| Formula | Space group | System | measured | Theory | Remark | Result |
|---|---|---|---|---|---|---|
| Al₂B₂N₃P(010) surface | Cm | 4.0 Å thick | - | PET-MAD-S 1.6 (machine-learned potential) | - | surface formation energy 1.26 J m-2 |
| NiPd₂Sb₄ (nickel palladium antimonide) | Cm | - | - | PBEsol | - | mean atomic volume 20.3 Å3/atom |
| calcite-type ScBO₃ | - | N(O) center, x_N = 16.7% | - | r2SCAN | doubtful | largest atomic spin magnetic moment 0.574 μ_B |
| orthorhombic ZnGeN₂(100) surface | Pna2₁ | 8.3 Å thick | - | PBE | - | valence band maximum below the vacuum level 5.53 eV |
| Cu₂Al₃ intermetallic | P3̄m1 | - | - | LDA | doubtful: it includes the strain energy of another functional's geometry | formation enthalpy -0.18 eV atom⁻¹ |
| CuPt-ordered InGaAs2 | R3m | (11-20) surface, 8.3 Å film | Ga0.5In0.5As (alloy, F-43m): band gap = 0.72 eV (polycrystal, 300 K, direct, n = 5e16 to 2.5e18 cm-3, photoconductivity) | PBE+D3(BJ) | - | calculated band gap Eg 1.04 eV |
| Hf₂TiSe₆ (hafnium titanium selenide) | C2/m | free-standing 2D crystal, 2-layer slab | - | r2SCAN+rVV10 | - | electron affinity χ 5.40 eV |
| cubic CaTiO₃ | Pm3̄m | - | CaTiO3 (perovskite, Pnma): bulk modulus = 177 GPa (adiabatic) | r2SCAN | - | incompressibility 195 GPa |
| SrGaSnH (strontium gallium tin hydride) | P3m1 | Bi(Sn) center, substituted fraction x = 1/9 | - | r2SCAN | - | calculated widest DOS gap near the Fermi level EF 0.301 eV; calculated E_LUMO − E_HOMO 0.000 eV |
| Sr3Ca2O5 | C2/m | - | - | LDA | without LO-TO splitting | top zone-centre optical mode 469 1/cm |
| Ag3AsS4 | P-43m | neutral Ag interstitial, 32-atom cell | - | r2SCAN | - | maximum host-atom displacement 1.338 angstrom |
| HfGeSi₄N₈ | I4̄ | Hᵢ (q = 0) center, 28-atom host supercell | - | r2SCAN | - | calculated widest DOS gap near the Fermi level EF 1.832 eV; calculated E_LUMO − E_HOMO 0.000 eV |